| Crystal | Space group | Case | Method | Remark | Result |
|---|---|---|---|---|---|
| V_O defect in amorphous Ga-Zn oxide, Ga/Zn = 1/1 | - | structure 5, 162 atoms per cell | HSE06 (relaxed in HSE06) + transition-state theory with r2SCAN prefactors | a learned potential made the glass; not checked against measurements; a lower path may be missing | log10 of the defect diffusion coefficient in cm²/s for charge state +2 at 100 °C -21.9; log10 of the defect diffusion coefficient in cm²/s for charge state +2 at 200 °C -17.5; log10 of the defect diffusion coefficient in cm²/s for charge state +2 at 300 °C -14.8; log10 of the defect diffusion coefficient in cm²/s for charge state +2 at 400 °C -12.9 |
| 4H-SiC(0001), with one H on each top Si atom | - | reaction Si-H* + HfCl4 → Si-HfCl3* + HCl, 0.98 nm² cell, gas at 10 Pa | transition-state theory on r2SCAN+rVV10 | this method missed its lab check on sticking probabilities; on the hexagonally stacked one of this polytype's two terraces; with estimated vibrations | base-10 logarithm of the Arrhenius A factor for reaction from the adsorbed precursor state in s⁻¹ at 250 °C 11.8; log10(k/s⁻¹) from the adsorbed state at 250 °C -15.2 |
| atomic S adsorbed on bare CoSi2(111), ending in a Si-Co-Si trilayer | - | adsorbate loading of 0.91 per nm² | r2SCAN+rVV10 | a bond of the surface opens | E_def(surface) 0.60 eV; adsorbate-surface interaction energy E_int at the adsorbed geometry -5.51 eV; E_ads,nl (nonlocal dispersion part of the adsorption energy) -0.22 eV; ΔZPVE upon adsorption 0.04 eV; highest-frequency harmonic mode of the adsorbate 369 cm-1 |
| Si at the coincidence interface of Mo(110) with Ru(0001) | - | one solute atom per 1.05 nm², matched at 15:16 surface cells, rotated by 24.7°, Ru strained by 3% and 0.9% | r²SCAN | this method missed its lab check; an idealized interface, with no sites tried inside the Ru | Rice-Wang strengthening energy per solute atom (positive = strengthening, negative = embrittling), solute remaining on the Ru surface -0.08 eV; change in work of separation per area for cleavage that leaves the solute on ruthenium -0.01 J/m² |
| amorphous SiO2 surface at a coverage of 4.1 OH per nm² | - | Si atom (in Cl2HOSi; bonded to O and 2 Cl, and to O of the surface) of the adsorbed product of the step O-SiCl3* + H2O → O-SiCl2(OH)* + HCl (earlier: SiCl4 binds at O-H and loses Cl as HCl), coverage = 0.69/nm2 | HSE06 ΔSCF on r2SCAN+rVV10 geometries | its lab check passed, but had no case like this; one small patch, and a learned potential made the glass; the surface is metastable, as it has a lower form; the product may have lower forms | binding energy Eb of the silicon 2p3/2 level with respect to the vacuum level of the surface without adsorbates (calibrated to one measured line) 109.16 eV; Si 2p3/2 binding energy shift relative to the substrate peak 0.25 eV |
| dissociation of BeCl2 into BeCl and Cl in the gas phase | - | - | CCSD(T)//ωB97X-D3(BJ) | not checked against measurements | bond dissociation energy at 0 K 5.57 eV |
| AlCl3 + SiH2Cl2 → Al(SiHCl2)Cl2 + HCl (silylation, gas phase) | - | - | PW6B95-D3(BJ)//ωB97X-D3(BJ) | not checked against measurements | ΔrH(298 K) 144.0 kJ/mol |
| Ir/1H-NbS2 monolayer with one upper-face S monovacancy (one Ir atom, no substrate) | - | - | rev-vdW-DF2 | not checked against measurements; from below, a trap on the path costs more to leave | through-sheet diffusion barrier from above, starting at the landing site 1.82 eV; penetration barrier from below, relative to the landing site 0.97 eV |
| amorphous 2:3:1 indium-gallium-zinc oxide | - | O atom (neighbours Ga at 1.83 Å (which has 4 O), Ga at 1.94 Å (5 O), Zn at 2.25 Å (5 O), In at 2.38 Å (6 O); 2.39 Å from the defect) at an O vacancy (charge +2; the missing O was bonded to 2 Ga and 1 Zn; nearest metals Zn at 1.6 Å, Ga at 2.4 Å, Ga at 2.7 Å, Zn at 3.5 Å and Ga at 3.5 Å) | LAK ΔSCF on r2SCAN geometries | not checked against measurements; a learned potential made the glass; without the cell's charged background, about 0.2 eV higher per unit of positive charge | O 1s XPS binding energy shift vs. the mean over O atoms in the defect-free film 0.10 eV |
| gaseous SiHClI2 | - | name: chlorodiiodosilane | ωB97M-V//ωB97X-D3(BJ) | - | vertical ionisation energy (VIE) 9.69 eV |
| otherwise Cl-covered Ge(001)-2×1 | - | reaction BH3(g) → BH2* + H* (dissociative adsorption) at the two atoms of one dimer (bare Ge and bare Ge), 2.56 nm² cell | rev-vdW-DF2//r2SCAN+rVV10 | not checked against measurements | adsorption energy of the reactant before it reacts (negative values mean binding) -1.13 eV |
| gaseous ZrCl3(O2CH) | - | name: trichloro(formato)zirconium | binary-encounter-Bethe (BEB) theory on Hartree-Fock orbitals with an ωB97M-V threshold | not checked against measurements; Hartree-Fock's electronic state may differ from DFT's | total electron ionization cross section at 12 eV 0.0470 Å²; total electron ionization cross section at 15 eV 1.23 Å²; total electron ionization cross section at 20 eV 4.88 Å²; total electron ionization cross section at 30 eV 10.1 Å²; total electron ionization cross section at 50 eV 14.8 Å²; total electron ionization cross section at 70 eV 16.0 Å² |
| Ta2C (tantalum hemicarbide) | P-3m1 | vacancy-assisted nickel migration, substitutional on the Ta site, paired with V_Ta | r²SCAN | this method missed its lab check | activation energy of diffusion at a fixed vacancy concentration 2.41 eV |
| ZrN (zirconium nitride) | Fm-3m | C trapped at a vacancy of Zr, C next to 1 N, host N displaced off the lattice sites, including the vacancy's formation, C taken from CH4 with release of H2, removed Zr referred to the pure element | r²SCAN | not checked against measurements | solution energy without ZPE correction 6.92 eV; heat of solution with zero-point correction 6.40 eV |
| (2×1)-reconstructed Si(100) surface with each dimer capped by one NH2 and one H and all NH2 on the same side of the row | - | band of the wag of NH2 bonded to Si (mixed with the Si-N stretch of NH2 bonded to Si; 4 modes per cell) at the reacting site before the step N-H* + HfCl4 → N-HfCl3* + HCl, in-plane cell area of 1.2 nm² | r2SCAN+rVV10 | not checked against measurements; this method's intensities are noisy on Si and Ge, and weak ones by twofold or more | infrared intensity per cell for polarization perpendicular to the surface 210 km/mol |
| ZnO (zinc oxide) | - | (H_i–Mg_Zn) defect complex, charge +1, Cs symmetry, local vibrational mode: the 3rd highest of 7 found about its light atoms, a bend or wag of H across its bond to O | r²SCAN | - | kinetic energy distribution (KED) fraction for the H atom in the defect 0.72; fractional contribution to the kinetic energy of the mode from one oxygen atom located 0.97 Å from the defect hydrogen 0.09; mode KE fraction on one nearby O 0.02; angle between the c axis and the displacement of the defect H atom 90 deg |